* BP, slab cut parallel to the (110) plane, about 10 Å thick, with Sb for the outermost P: WC density of electronic states g(E) within roughly 0.2 eV on either side of the Fermi level 0.188 states/eV per atom
* monoclinic CaBrCl (P2/m), (110) surface, 3.5 Å film: r2SCAN ionization potential (IP) 6.70 eV
* tetragonal ThOS (P4/nmm), (100) surface, 5.9 Å film: HSE06 EA 2.37 eV
* orthorhombic Si2CGe (Pmn2_1): PBEsol density of electronic states g(E) within roughly 0.2 eV on either side of the Fermi level 0.111 states/eV per atom
* Ge3H, free-standing 2D crystal, with Br for the outermost H: HSE06 ionization potential (IP) 5.88 eV
* ZrSnN2Cl2 (C2/m): LAK directional harmonic mean hole mass ⟨1/mh*⟩⁻¹ 1.697 m_e
* triclinic Cu2Al5 (P-1), (010) surface, 5.7 Å film: WC (remark: doubtful: it includes the strain energy of another functional's geometry) surface energy 1.05 J/m^2
* trigonal Sn2GeSeTe2 (P3m1), copper-for-tin substitution (3-fold site), 1 in 8: PBEsol calculated energy of the lowest unoccupied state relative to the highest occupied state 0.000 eV
* orthorhombic Ge5Sn7 (Pmm2), arsenic-for-germanium substitution (site 4 of 5), 20% As: PBEsol density of electronic states g(E) within roughly 0.4 eV on either side of the Fermi level 0.178 states/eV per atom
* Ta2NbC3 (I4/mmm): PBEsol cell parameter a 3.142 Å, c 13.35 Å, calculated density 12.37 g/cc, avg. NN distance rNN 2.206 Å, minimum interatomic distance 2.190 Å
* NaLi2PS4 (I-4), As substituting for S, 1 in 16: LAK (remark: doubtful) calculated maximum gap around the Fermi energy 1.217 eV
* orthorhombic SnGeSeS (Amm2): PBE (remark: doubtful: it includes the strain energy of another functional's geometry) formation energy from the elements -0.31 eV per atom
* rhombohedral Hf3Nb2C5 (R-3m): r2SCAN+D3(BJ)-ATM density of electronic states g(E) within roughly 0.4 eV on either side of the Fermi level 0.263 states/eV per atom
* tetragonal CaZn2Ge2 (P4/nmm): PET-OMAD-S (machine-learned potential) modulus of rigidity (Hill average) 18.32 GPa, Hill Young's modulus EH 50.37 GPa, C11 95.85 GPa, C12 54.92 GPa, C13 42.56 GPa, C33 132.8 GPa
* Li4NH (I41/a), (001) surface, 12.3 Å film: WC calculated band-gap energy 1.07 eV
* trigonal WMo2 (P-3m1), (10-10) surface, 3.8 Å film: r2SCAN (remark: doubtful: it includes the strain energy of another functional's geometry) surface energy 3.21 J/m^2